Calculated properties

[HSE06 on r2SCAN geometries] a-InGaZnO4 at a low density of 5.53 g/cm³, O atom (bonded to 1 In, 1 Ga and 2 Zn; 2.84 Å from the defect) at interstitial H (charge +1; as a hydroxyl; nearest metals Zn at 2.4 Å, Ga at 2.5 Å, Ga at 2.5 Å, In at 2.6 Å and In at 3.0 Å) (remark: such values missed their lab check; a learned potential made the glass): ¹⁷O NMR quadrupolar coupling parameter C_Q = 1.88 MHz
[HSE06 on r2SCAN geometries] amorphous In-Ga-Zn-O (In:Ga:Zn = 2:2:1), O atom (bonded to 3 In; 2.03 Å from the defect) at interstitial H (charge +1; as a hydroxyl; nearest metals Zn at 2.4 Å, Zn at 2.6 Å, In at 2.7 Å, In at 2.7 Å and In at 2.8 Å) (remark: such values missed their lab check; a learned potential made the glass): ¹⁷O NMR quadrupolar coupling parameter C_Q = 3.40 MHz
[HSE06 on r2SCAN geometries] amorphous In-Ga-Zn oxide (In:Ga:Zn = 2:3:1), O atom (bonded to 1 In and 2 Ga at 1.85 to 2.14 Å) (the lower in coupling of 2 such), defect-free, quenched sample 2 (remark: such values missed their lab check; a learned potential made the glass): ¹⁷O NMR quadrupolar coupling parameter C_Q = 3.62 MHz
[HSE06 on r2SCAN geometries] amorphous In-Ga-Zn-O (In:Ga:Zn = 1:1:4), O atom (bonded to 2 In and 1 Zn; 3.18 Å from the defect) at an O vacancy holding one H (charge +1; as H on metal; the missing O was bonded to 4 Zn; nearest metals Zn at 1.9 Å, Zn at 2.1 Å, Zn at 2.4 Å, Zn at 2.8 Å and Zn at 2.9 Å) (remark: such values missed their lab check; a learned potential made the glass): ¹⁷O NMR quadrupolar coupling parameter C_Q = 5.43 MHz
[LAK on r2SCAN geometries] amorphous In-Ga-Zn oxide (In:Ga:Zn = 2:1:1), O atom (bonded to 2 In, 1 Ga and 1 Zn; to 1 In, 1 Ga and 1 Zn without the defect; 3.57 Å from the defect) at an O vacancy holding one H (charge -1; as H on metal; the missing O was bonded to 2 In and 2 Zn; nearest metals Zn at 1.5 Å, Zn at 2.1 Å, In at 2.5 Å, In at 2.5 Å and In at 2.9 Å) (remark: such values missed their lab check; a learned potential made the glass; it may ionize in a larger cell; metals trap two of the electrons, and in HSE06 such forms are almost never as stable as charge +1; includes a lasting rearrangement of the glass): ¹⁷O NMR quadrupolar coupling parameter C_Q = -2.92 MHz
[HSE06 on r2SCAN geometries] a-Ga-Zn-O (cation ratio Ga:Zn = 1:5), O atom (bonded to 1 Ga and 3 Zn; 2.82 Å from the defect) at an O vacancy (charge 0; the missing O was bonded to 4 Zn; nearest metals Zn at 1.5 Å, Zn at 1.6 Å, Zn at 2.3 Å, Zn at 2.4 Å and Zn at 3.6 Å) (remark: such values missed their lab check; a learned potential made the glass): ¹⁷O NMR quadrupolar coupling parameter C_Q = -3.35 MHz
[HSE06 on r2SCAN geometries] amorphous In-Ga-Zn-O (In:Ga:Zn = 4:2:3), O atom (bonded to 2 In, 1 Ga and 1 Zn; to 2 In and 1 Zn without the defect; 3.08 Å from the defect) at an O vacancy (charge +2; the missing O was bonded to 4 In; nearest metals In at 2.3 Å, In at 2.3 Å, In at 2.6 Å, In at 2.6 Å and In at 3.3 Å) (remark: such values missed their lab check; a learned potential made the glass): ¹⁷O NMR quadrupolar coupling parameter C_Q = 2.26 MHz
[r2SCAN meta-GGA] amorphous In-Ga-Zn oxide (In:Ga:Zn = 1:3:2), O atom (bonded to 1 In and 2 Ga at 1.82 to 2.12 Å), defect-free, quenched sample 1 (remark: such values missed their lab check; a learned potential made the glass): ¹⁷O NMR quadrupolar coupling parameter C_Q = 4.35 MHz, asymmetry parameter of the nuclear quadrupole interaction = 0.18